TiWCo4Ni2 in Pmm2, No. 25 was studied in PET-OMat-S (machine-learned potential), where its mean atomic volume equals 11.6 Å3/atom.
Lu4SO7 in Cm, No. 8 was studied in r²SCAN+D4, where its static relative permittivity equals 13.6.
Within PBEsol+D3(BJ), a sheet of CuZnBi in Cmcm, No. 63 (2-layer stack) is found to have an electronic DOS in a window of about ±0.2 eV centered on the Fermi energy of 0.263 states/eV per atom.
The (100) face of CaNiSb2 in P4/nmm, No. 129 (8.6 Å thin film) was studied in PBEsol, where its work function φ equals 3.93 eV.
Within r2SCAN, Ag substituting for Mo in wolframite-type MgMoO4 in P2/c (1 in 4) is found to have a net spin magnetization integrated over the cell of 1 μ_B and a largest local spin magnetic moment μ_spin of 0.413 μ_B.
Within PBEsol, a Bi-for-Sr substitution in BaSr2Sc2O6 in I4/mmm, No. 139 (site fraction 1/6) is found to have an energy of substitution of 5.01 eV.
A Pt-for-Ni substitution in IrNi2Sb6 in P-31m, No. 162 (site fraction 1/6) was studied in optB88-vdW, where its electronic DOS in a window of about ±0.4 eV centered on the Fermi energy equals 0.349 states/eV per atom.
A Nb-for-Mo substitution in K2BaMo2O8 in R-3m, No. 166 (site fraction 1/4) was studied in PBEsol, where its calculated largest eigenvalue gap in the neighborhood of the Fermi level equals 4.064 eV and its calculated gap between the highest occupied and lowest unoccupied levels equals 0.000 eV.
Within r2SCAN, the (110) face of Pt3Si in C2/m, No. 12 (4.5 Å thin film) is found to have a specific surface energy of 1.49 J m⁻².
Within HSE06, a neutral F vacancy (4-fold site) in AgNi2GaF8 in Cmmm, No. 65 (24 atoms/cell) is found to have a calculated largest eigenvalue gap in the neighborhood of the Fermi level of 1.688 eV, a calculated gap between the highest occupied and lowest unoccupied levels of 1.688 eV, a net spin magnetization integrated over the cell of 7 μ_B and a largest local spin magnetic moment μ_spin of 1.804 μ_B.
Within r2SCAN, a neutral Co-on-Sr antisite in Sr2CoReO6 in P2_1/c, No. 14 (40-site supercell, all Δμ = 0 relative to the elemental phases) (remark: not the ground state; doubtful) is found to have an E_f of 5.86 eV.
Within PBEsol, the (110) face of PtNi4Cu4 in I4/mmm, No. 139 (10.7 Å thin film) is found to have an electronic DOS in a window of about ±0.2 eV centered on the Fermi energy of 1.418 states/eV per atom.
The (110) surface of Zr2MoAu in P4/mmm (4.8 Å film) was studied in HSE06 (remark: doubtful), where its electronic DOS in a window of about ±0.2 eV centered on the Fermi energy equals 0.587 states/eV per atom.
Within PBEsol, Au3AgZn4 in R-3m (remark: without LO-TO splitting) is found to have a highest Γ-point phonon frequency of 164 cm-1.
Within WC, the (100) face of Co2PtNi in I4/mmm, No. 139 (7.2 Å thin film) (remark: doubtful: it includes the strain energy of another functional's geometry) is found to have a specific surface energy of 2.84 J m⁻².
A (101) film of LaYAu4 (thickness ~10 Å, Cu replacing the outermost Au atoms) was studied in HSEsol+SOC, where its electronic DOS in a window of about ±0.2 eV centered on the Fermi energy equals 0.503 states/eV per atom.
Within PBEsol, a neutral Pd vacancy in HfFePdAl in I-4m2, No. 119 (32-site supercell, all Δμ = 0 relative to the elemental phases) is found to have an E_f of 1.49 eV.
Within LDA, Ni31Si12 in P321 is found to have an electronic DOS in a window of about ±0.4 eV centered on the Fermi energy of 0.694 states/eV per atom.
A neutral S vacancy (next to 1 Hf and 2 Zr) in a sheet of HfZrS4 (24-atom cell, from the pure elements) was studied in PBEsol, where its E_f equals 3.16 eV.
Within MS-PBEl, a Te-for-S substitution (site 2 of 4) in a sheet of TaMo3S4Se4 (site fraction 1/12) (remark: doubtful) is found to have a work function φ of 5.31 eV.
Ru2CoAg in P3m1, No. 156 was studied in r2SCAN (remark: without LO-TO splitting), where its highest Γ-point phonon frequency equals 282 cm-1.
Within r2SCAN, a (110) film of MnCo2Al (thickness ~10 Å, Si replacing the outermost Al atoms) is found to have an electronic DOS in a window of about ±0.2 eV centered on the Fermi energy of 0.376 states/eV per atom, a spin polarization P close to the Fermi level of 39.82 % and a largest local spin magnetic moment μ_spin of 3.633 μ_B.
A neutral Ge-on-Ni antisite (4-fold site) in Y2Ni3IrGe4 in P-4m2, No. 115 (30-site supercell, all Δμ = 0 relative to the elemental phases) was studied in HSE06 (remark: doubtful: it includes the strain energy of another functional's geometry), where its E_f equals 1.45 eV.
Within r2SCAN, a (0001) film of MnPt2Ni9 (approx. thickness: 12 Å, orientation: {111} (parent cubic basis), substitution: Co for outermost Ni) is found to have an electronic DOS in a window of about ±0.2 eV centered on the Fermi energy of 0.785 states/eV per atom, a spin polarization P close to the Fermi level of -73.30 % and a largest local spin magnetic moment μ_spin of 3.723 μ_B.